Crystal	Symmetry	System	observed	Method	Remark	Energy of formation [eV per atom]
Ga15In2Co5Tb6	#12	-	-	DFT (PBE)	-	-0.45
ordered In0.4Sc0.6N	#12	-	-	DFT (PBEsol)	-	-1.15
wurtzite ZnSe	#186	-	ZnSe (F-43m): formation enthalpy -38 kcal/mol, or -0.824 eV/atom (298 K)	r2SCAN+rVV10	-	-0.82
ordered AlTe0.5Se0.5	#160	-	-	r2SCAN+D3(BJ)	-	-0.59
Zr2BiKO6	#123	-	-	DFT (PBE)	doubtful: it includes the strain energy of another functional's geometry	-2.51
ordered Zr0.25Ti0.75Si2	#8	-	-	DFT (PBE)	doubtful: it includes the strain energy of another functional's geometry	-0.57
ordered RbCl0.6Br0.4	#71	-	-	PET-OMat-S (machine-learned potential)	-	-2.00
Co20Mn3B6	#225	-	-	DFT (PBE)	-	-0.17
Ge3HfO8	#12	-	-	DFT (PBEsol)	-	-2.19
In2Ga5AlP8	P3m1	-	-	RPBE	doubtful: it includes the strain energy of another functional's geometry	-0.34
HfZrTi2S8	Pmm2	-	-	MACE-MPA-0+D3(BJ) (machine-learned potential)	-	-1.40
ordered In0.5Ga0.5Te	#23	-	-	DFT (r2SCAN)	doubtful: it includes the strain energy of another functional's geometry	-0.30
ordered GaSe0.75S0.25	#156	-	-	rev-vdW-DF2	-	-0.60
HfNiSi4	R-3m	-	-	DFT (PBE)	-	-0.35
Au2AgSn	P-6m2	-	-	DFT (PBE)	-	0.08
Al2GaP3	#36	Cmc21 order with 33% unlike pairs	-	MACE-MPA-0 (machine-learned potential)	-	-0.56
CrMnO3	#146	-	-	DFT (PBE)	-	-1.80
Ga2AlAs3	Cm	-	-	DFT (PBEsol)	-	-0.34
ordered In0.5Ga0.5S	#187	-	-	PBE+D3	doubtful: it includes the strain energy of another functional's geometry	-0.64
eta-InCu2	#194	-	formation enthalpy -24 kJ/mol, or -0.0829 eV/atom (η)	DFT (PBEsol)	-	0.11
PdNiSi	Amm2	-	-	revPBE	doubtful: it includes the strain energy of another functional's geometry	-0.50
MgZnSSe	R3m	-	-	revPBE	-	-0.82
ordered Hg0.25Zn0.75O	#156	-	-	DFT (PBEsol)	doubtful: it includes the strain energy of another functional's geometry	-1.11
ScAlSi2O7	#5	-	-	MACE-MPA-0 (machine-learned potential)	-	-3.16
AlB5Sb6	Amm2	-	-	PBE+D3(BJ)	-	0.92
Ti3Ta3C4	#156	-	-	DFT (PBEsol)	-	-0.58
Mo5WN6	#12	-	-	PET-MAD-S 1.6 (machine-learned potential)	-	-0.48
AgCoMn2Sb2	#160	-	-	DFT (PBE)	-	0.06
ordered Ge0.375Si0.625	#6	-	-	DFT (PBE)	-	0.03
Hg2Sb2Te5	#164	-	-	r2SCAN+rVV10	doubtful: it includes the strain energy of another functional's geometry	-0.10
Mo2Hf4CN5	#164	-	-	PET-OMAD-S (machine-learned potential)	-	-1.19
FeLiAs	#129	-	-	SevenNet-l3i5 (machine-learned potential)	-	-0.48